At the DFT-r2SCAN level, the orthorhombic Sr2Si (100) surface (Pnma) (Sr termination above Sr and 2 Si) shows a vertical relaxation of surface strontium (negative towards the centre of the slab) of -0.36 Å.
According to DFT-r2SCAN, the trirutile CrTa2O6 (100) surface (P4_2/mnm) (3 O termination above CrTa2) has a vertical relaxation of surface oxygen (negative towards the centre of the slab) of 0.06 Å.
According to DFT-r2SCAN, the Lu2ZnO4 (311) surface (C2/m) (ZnO (out of ZnO4) termination above 3 O (out of ZnO4) and 2 Lu) has a vertical relaxation of surface zinc (negative towards the centre of the slab) of -0.31 Å and a vertical relaxation of surface oxygen (negative towards the centre of the slab) of -0.09 Å.
At the r²SCAN+rVV10 level, the K2PdP2 (010) surface (Cmcm) (K termination above 2 P) (remark: The ionisation energy lies outside the usual range, so it may be wrong) shows a vertical relaxation of surface potassium (negative towards the centre of the slab) of -0.07 Å.
At the DFT-r2SCAN level, the Ba3Pd3In (001) surface (Cmcm) (half a layer of BaPd termination above Ba) shows a vertical relaxation of surface barium (negative towards the centre of the slab) of 0.02 Å and a vertical relaxation of surface palladium (negative towards the centre of the slab) of -0.60 Å.
According to DFT-r2SCAN, the Sc3Ni2RhSn3 (10-10) surface (P-62m) (half a layer of ScRhSn termination above Sn) has a vertical relaxation of surface scandium (negative towards the centre of the slab) of -0.40 Å, a vertical relaxation of surface tin (negative towards the centre of the slab) of 0.30 Å and a vertical relaxation of surface rhodium (negative towards the centre of the slab) of -0.20 Å.
At the r²SCAN+rVV10 level, the (11-1) surface of Cs3NpO2Cl4 (C2/c) (ending in Cs2Cl over 2 Cl) shows a vertical relaxation of surface cesium (negative towards the centre of the slab) of -0.11 Å and a vertical relaxation of surface chlorine (negative towards the centre of the slab) of -0.09 Å.
At the DFT-r2SCAN level, the Fe10Si (010) surface (C2/m) (Fe10Si termination above Fe10Si) shows a vertical relaxation of surface iron (negative towards the centre of the slab) of -0.01 Å and a vertical relaxation of surface silicon (negative towards the centre of the slab) of -0.05 Å.
According to DFT-r2SCAN, the pyrite-type CuTe2 (100) surface (Te termination above Cu) has a vertical relaxation of surface tellurium (negative towards the centre of the slab) of 0.06 Å.
According to DFT-r2SCAN, the SmPdGa (100) surface (Pnma) (Sm termination above Ga) has a vertical relaxation of surface samarium (negative towards the centre of the slab) of -0.26 Å.
At the r²SCAN+rVV10 level, the vacancy-ordered layered perovskite Cs3Bi2Br9 (10-11) surface (half a layer of Br termination above CsBr) shows a vertical relaxation of surface bromine (negative towards the centre of the slab) of -0.32 Å.
At the r²SCAN+rVV10 level, the (102) surface of ScSbTe3 (Pnma) (ending in Te over Sc) shows a vertical relaxation of surface tellurium (negative towards the centre of the slab) of -0.03 Å.
At the DFT-r2SCAN level, the YGe2 (110) surface (Cmmm) (half a layer of Ge termination above Ge and Ge) shows a vertical relaxation of surface germanium (negative towards the centre of the slab) of -0.07 Å.
At the DFT-r2SCAN level, the (100) surface of DyCu4Ag (F-43m) (ending in half a plane of Ag over 2 Cu) shows a vertical relaxation of surface silver (negative towards the centre of the slab) of -0.25 Å.
According to DFT-r2SCAN, the LaMg4Rh (101) surface (Pmma) (half a layer of Mg termination above La) has a vertical relaxation of surface magnesium (negative towards the centre of the slab) of -0.23 Å.
According to DFT-r2SCAN, the LaNiZn (10-10) surface (P-62m) (La termination above Ni) has a vertical relaxation of surface lanthanum (negative towards the centre of the slab) of -0.19 Å.
According to DFT-r2SCAN, the SrGeOSe2 (001) surface (P2_12_12_1) (Se termination above Sr) has a vertical relaxation of surface selenium (negative towards the centre of the slab) of -0.03 Å.
According to r²SCAN+rVV10, the Bi4In2S9 (01-12) surface (P-3c1) (S termination above 2 S) has a vertical relaxation of surface sulfur (negative towards the centre of the slab) of -0.04 Å.
According to DFT-r2SCAN, the Sc5AsSe4 (001) surface (Immm) (ScSe termination above Se) has a vertical relaxation of surface selenium (negative towards the centre of the slab) of 0.11 Å and a vertical relaxation of surface scandium (negative towards the centre of the slab) of -0.30 Å.
At the DFT-r2SCAN level, the Cu2Sb-type MnAlGe (001) surface (P4/nmm) (Al termination above Ge) shows a vertical relaxation of surface aluminum (negative towards the centre of the slab) of 0.14 Å.
At the DFT-r2SCAN level, the (01-18) surface of MnNi4Ga3 (R-3m) (ending in MnNi4Ga3 over MnNi4Ga3) shows a vertical relaxation of surface gallium (negative towards the centre of the slab) of 0.14 Å, a vertical relaxation of surface nickel (negative towards the centre of the slab) of -0.14 Å and a vertical relaxation of surface manganese (negative towards the centre of the slab) of 0.12 Å.
At the DFT-r2SCAN level, the Heusler ScCu2Al (110) surface (ScCu2Al termination above ScCu2Al) shows a vertical relaxation of surface scandium (negative towards the centre of the slab) of 0.17 Å, a vertical relaxation of surface copper (negative towards the centre of the slab) of -0.11 Å and a vertical relaxation of surface aluminum (negative towards the centre of the slab) of -0.12 Å.
According to DFT-r2SCAN, the Li2PtSb (100) surface (F-43m) (half a layer of LiSb termination above LiPt) has a vertical relaxation of surface lithium (negative towards the centre of the slab) of -0.22 Å and a vertical relaxation of surface antimony (negative towards the centre of the slab) of 0.11 Å.
At the DFT-r2SCAN level, the C11b Hf2Cu (001) surface (half a layer of Cu termination above Hf) shows a vertical relaxation of surface copper (negative towards the centre of the slab) of -0.16 Å.
At the r²SCAN+rVV10 level, the IO2F (100) surface (P2_12_12_1) (F termination above I and O) shows a vertical relaxation of surface fluorine (negative towards the centre of the slab) of 0.03 Å.
According to DFT-r2SCAN, the Sr4Hf3O10 (100) surface (I4/mmm) (Sr4Hf3O10 termination above Sr4Hf3O10) has a vertical relaxation of surface strontium (negative towards the centre of the slab) of -0.25 Å and a vertical relaxation of surface hafnium (negative towards the centre of the slab) of -0.09 Å.
At the DFT-r2SCAN level, the La2RhAl3 (10-10) surface (P6_3/mmc) (2 La termination above Al) shows a vertical relaxation of surface lanthanum (negative towards the centre of the slab) of 0.09 Å.
At the DFT-r2SCAN level, the Zr2Nb2C3 (100) surface (C2/m) (half a layer of C termination above Zr) shows a vertical relaxation of surface carbon (negative towards the centre of the slab) of -0.23 Å.
According to r²SCAN+rVV10, the (10-14) surface of InGeTe2 (R-3m) (ending in InGeTe2 over InGeTe2) has a vertical relaxation of surface tellurium (negative towards the centre of the slab) of 0.12 Å, a vertical relaxation of surface germanium (negative towards the centre of the slab) of -0.17 Å and a vertical relaxation of surface indium (negative towards the centre of the slab) of -0.12 Å.
At the DFT-r2SCAN level, the Ni2Pt (11-2) surface (C2/m) (Ni2Pt termination above Ni2Pt) shows a vertical relaxation of surface platinum (negative towards the centre of the slab) of 0.01 Å and a vertical relaxation of surface nickel (negative towards the centre of the slab) of -0.03 Å.
At the r²SCAN+U level, the Cs2Ni(NO3)4 (010) surface (P-1) (O (out of 3 O) termination above N, 2 O (out of 3 O) and O) shows a vertical relaxation of surface oxygen (negative towards the centre of the slab) of -0.16 Å.
At the r²SCAN+rVV10 level, the VMoO5 (101) surface (P4/n) (half a layer of O termination above O, half a layer of O and Mo) shows a vertical relaxation of surface oxygen (negative towards the centre of the slab) of 0.32 Å.